DFT results

Compound & Space group & System & Method & Result & measured \\
\hline
H$_{5}$N$_{3}$O$_{12}$S$_{7}$ & P1 & - & r2SCAN+D4 & volume per atom 15.1 A^3/atom & - \\
K3Sc(PO4)2 & P-3 & - & r2SCAN+rVV10 & B$_{0}$ 69 GPa & - \\
AgF$_{3}$Mn & Cmcm & - & r2SCAN+U & ΔH$_{f}$ -2.23 eV atom⁻¹ & - \\
AgAlHg$_{2}$S$_{4}$ & I$\bar{4}$2m & - & r2SCAN+rVV10 & magnetic moment per atom 0.00 Bohr magnetons per atom & - \\
Ho$_{2}$NiPt$_{7}$ & P4/mmm & - & r2SCAN & volume per atom 16.2 A^3/atom & - \\
B1 neptunium arsenide & - & - & r2SCAN+rVV10 & magnetic moment per atom 1.96 Bohr magnetons per atom & - \\
Br$_{2}$H$_{4}$N & P4/nmm & - & r2SCAN+rVV10 & volume per atom 15.4 A^3/atom & - \\
AlBeF$_{6}$Li & P312 & - & r2SCANh & theoretical direct band gap 10.57 eV; D$_{calc}$ 3.49 g/cc; energy relative to competing phases 172 meV per atom & - \\
Cs$_{2}$Se$_{5}$ & P2$_{1}$2$_{1}$2$_{1}$ & non-spin-polarized & r2SCAN+rVV10 & D$_{calc}$ 4.36 g/cc; cohesive energy of the solid 2.86 eV atom⁻¹ & - \\
CoFeO$_{5}$V & C2/c & - & r2SCANh & E$_{g}$ (r2SCANh) 2.32 eV & - \\
Ga$_{3}$Ni$_{2}$RuY$_{3}$ & P$\bar{6}$2m & - & r2SCAN & B$_{0}$ 106 GPa & - \\
barium metasilicate & P2$_{1}$ & - & PBE0 & theoretical direct band gap 7.13 eV; D$_{calc}$ 4.26 g/cc; energy relative to competing phases 29 meV per atom & BaSiO3 (orthorhombic, P212121): density 4.399 g/cm³ (298 K) \\
Li5BrCl4 & R3m & - & PBE & magnetic moment per atom 0.00 Bohr magnetons per atom & - \\
titanium(III) sulfide & R$\bar{3}$c & - & r2SCAN & volume per atom 17.8 A^3/atom & - \\
O3-LiO$_{2}$V & - & double counting: following, kelvin: 600 & PBEsol+DMFT at 600 K & magnetic-ion contribution to the states at the poorer edge of that gap 87 % & - \\
HgNa$_{2}$S$_{4}$Si & I$\bar{4}$ & - & r2SCAN & volume per atom 24.4 A^3/atom & - \\